DFT results

Formula  Space group  Method  Magnetic moment per atom [μB/atom]
BaPdSr3  Pm-3m  r2SCAN  0.07